Calculated properties

[HSE06] baddeleyite-type hafnia, nearest-neighbor Al_Hf–Li_i pair, charge +1, spin 1/2, about C1 symmetry, nucleus: O with 3 Hf at 2.09 to 2.17 Å and 1 O at 2.17 Å, 2.17 Å from the atom with the most spin: ¹⁷O HFC principal value Aii (lowest in magnitude) = 1.26 MHz, ¹⁷O A-tensor eigenvalue of intermediate magnitude = 1.43 MHz, ¹⁷O A-tensor eigenvalue of largest magnitude = -218 MHz, core spin-polarisation contribution to A_iso(¹⁷O) = 62.6 MHz
[HSE06] alpha-aluminum oxide, nearest-neighbor Hf_Al–Zn_Al pair, charge -1, spin 1/2, about C1 symmetry, nucleus: O with 2 Al at 1.78 to 1.88 Å, 1 Zn at 1.96 Å and 1 Hf at 2.13 Å, 2.13 Å from the atom with the most spin: ¹⁷O HFC principal value Aii (lowest in magnitude) = -7.37 MHz, ¹⁷O A-tensor eigenvalue of intermediate magnitude = -7.60 MHz, ¹⁷O A-tensor eigenvalue of largest magnitude = -18.9 MHz, core spin-polarisation contribution to A_iso(¹⁷O) = 1.57 MHz